Computed values

ωB97M(2)//PBE0-D3(BJ) gives the gas-phase reaction BF3 → BF2 + F (remark: not checked against measurements) a bond dissociation enthalpy at 298 K of 705.4 kJ/mol.